## orthorhombic Mo-Zn compound MoZn3 in Cmmm
r2SCAN results
average volume per atom: 14.4 Å3/atom

## Na10CaSi12 in I-43m
r²SCAN shifted to the HSE06 gap results
n(0): 3.33
high-frequency dielectric constant ε∞: 11.1
refractive index n (λ = 589 nm): 4.22
optical absorption edge at 1 μm⁻¹ (direct transitions only): 1.53 eV
calculated excess of the optical onset over the energy gap: 0.16 eV
optical absorption edge at 10 μm⁻¹ (direct transitions only): 1.84 eV

## orthorhombic Sr-Rh-Al compound SrRh2Al5 in Immm
r2SCAN results
Vzz at the Sr nucleus: 6.82 ×10²¹ V/m²
asymmetry parameter η of the Sr EFG tensor: 0.15
absolute value of the nuclear quadrupole coupling constant of strontium: 50.3 MHz
highest zero-field quadrupole resonance frequency of the Sr nuclei: 8.36 MHz
Vzz at the Rh nucleus: 1.20 ×10²¹ V/m²
asymmetry parameter η of the Rh EFG tensor: 0.76

## trigonal Sr6N3HCl2 in P-3m1
r2SCAN results
average volume per atom: 21.9 Å3/atom